Crystal	Space group	Method	Area-averaged γ of the equilibrium crystal shape (ECS) [J/m²]	Area fraction of the dominant facet family in the Wulff shape [%]	ECS flatness	Wulff shape elongation	Equilibrium morphology sphericity	Energy of formation of a 5 nm nanocrystal [eV per atom]
NaVO3	Pbcn	r²SCAN	0.44	60	1.04	1.82	0.85	-2.447